Simulation summary

formula	system	theory	remark	zirconium 3d5/2 ionisation energy referred to the adsorbate-free surface's vacuum level after calibration against a single measured line [eV]
hydroxylated monoclinic ZrO2(-111), with 4.5 bridging OH per nm²	surface Zr atom (bonded to 6 O, and to N of the adsorbate; 1.5 Å below the adsorbate-free surface's top heavy atom; one of 2 alike) beside the adsorbed product of the step O-Zr(NMe2)3* + O3 → O-Zr(NMe2)2(NMeCH2-OOOH)* (earlier: Zr(NMe2)4 binds at O-H and loses NMe2 as HNMe2), coverage 0.75 per nm²	HSE06 ΔSCF on r2SCAN+rVV10 geometries	its lab check passed, but had no case like this; its calibration, in a metal, may not carry over; the product may have lower forms; less sure for a transition metal in a compound	186.08
a-SiO<sub>2</sub> (4.1 OH/nm²)	Zr atom (in C11H24N3Zr; bonded to 3 N and 5 C, and to O of the surface) of reacted ZrCp(NMe2)3 (turned into C11H24N3Zr (with H from the slab, on O)), coverage = 0.69/nm2	HSE06 ΔSCF on r2SCAN+rVV10 geometries	its lab check passed, but had no case like this; one small patch, and a learned potential made the glass; the surface is metastable, as it has a lower form; its calibration, in a metal, may not carry over; other products may be lower; less sure for a transition metal in a compound	185.90